{"formula": "In5GaAl2P6Sb2", "sg": "Pm", "xc": "PBEsol", "ΔE_mix vs. R3m In3AlP3Sb and R3m Ga3AlP3Sb [meV atom⁻¹]": 15.43}